formula, space group, case, functional, result, measured
rhombohedral MoN2Ru, "R-3m, No. 166", 8 GPa, r²SCAN, lattice constant a 3.165 Å; lattice constant c 13.37 Å; density 9.668 g/cm³; mean distance to the nearest neighbour 2.132 Å; shortest distance from Ru to its first shell of neighbours 2.123 Å; longest distance from Ru to its first shell of neighbours 2.123 Å, -
triclinic Fe2Mg2MnO5, "P1, No. 1", -, PBE+U, lattice constant a 4.334 Å; lattice constant b 5.322 Å; lattice constant c 5.355 Å, -
tetragonal KLaO6Ti2, "P4/mmm, No. 123", (001) in-plane biaxial strain of +1.2%, PBEsol, lattice constant a 3.933 Å; lattice constant c 7.743 Å; density 5.126 g/cm³; mean distance to the nearest neighbour 2.100 Å; shortest distance from K to its first shell of neighbours 2.781 Å; longest distance from K to its first shell of neighbours 2.882 Å, -
SnPtS3Se, -, sheet, PBE, lattice constant a 3.684 Å; lattice constant b 6.363 Å; mean distance to the nearest neighbour 2.455 Å; height between the outermost atoms 2.817 Å; shortest distance from Se to its first shell of neighbours 2.516 Å; longest distance from Se to its first shell of neighbours 2.708 Å, -
Mo2N, I41/amd, -1.2% biaxial strain in the (001) plane, PBEsol, lattice constant a 4.165 Å; lattice constant c 8.056 Å; density 9.786 g/cm³; mean distance to the nearest neighbour 2.084 Å; shortest distance from Mo to its first shell of neighbours 2.084 Å; longest distance from Mo to its first shell of neighbours 2.087 Å, "unstrained Mo2N (tetragonal, I41/amd): a = 4.21, c = 8.06 Å; unstrained Mo2N (β, tetragonal, I41/amd): density 9.3 g/cm³"
Pb2Cd2SnTe5, R3m, -1.5% biaxial strain in the (0001) plane, r²SCAN, lattice constant a 4.402 Å; lattice constant c 55.50 Å; density 7.468 g/cm³; mean distance to the nearest neighbour 3.125 Å; shortest distance from Pb to its first shell of neighbours 3.218 Å; longest distance from Pb to its first shell of neighbours 3.232 Å, -
rhombohedral AlAsGaSb, "R3m, No. 160", +0.5% [0001] uniaxial strain, PBEsol, lattice constant a 4.169 Å; lattice constant c 20.60 Å; density 4.714 g/cm³; mean distance to the nearest neighbour 2.518 Å; shortest distance from As to its first shell of neighbours 2.478 Å; longest distance from As to its first shell of neighbours 2.520 Å, -
monoclinic Ge2Ni3PdSi2, "Pm, No. 6", -, PBE, lattice constant a 5.570 Å; lattice constant b 3.324 Å; lattice constant c 5.916 Å; density 7.337 g/cm³; mean distance to the nearest neighbour 2.367 Å; β of the conventional cell 90.07 °, -
trigonal Ga3N2Sb, "P3m1, No. 156", -, r²SCAN+rVV10, lattice constant a 3.158 Å; lattice constant c 11.43 Å; density 6.037 g/cm³; mean distance to the nearest neighbour 2.075 Å; shortest distance from N to its first shell of neighbours 1.935 Å; longest distance from N to its first shell of neighbours 1.987 Å, -
orthorhombic Co2O5Ti, "Cmcm, No. 63", -, PBE+U, lattice constant a 3.756 Å; lattice constant b 9.306 Å; lattice constant c 9.479 Å, -
cubic Ge2O6ScTa, "Fm-3m, No. 225", -, PBEsol, lattice constant a 7.970 Å; density 6.129 g/cm³; mean distance to the nearest neighbour 2.137 Å, -
orthorhombic CoK2O4Ti, "Pmm2, No. 25", 4 GPa, PBEsol, lattice constant a 2.929 Å; lattice constant b 4.476 Å; lattice constant c 6.968 Å; density 4.525 g/cm³; mean distance to the nearest neighbour 2.053 Å; shortest distance from K to its first shell of neighbours 2.401 Å, -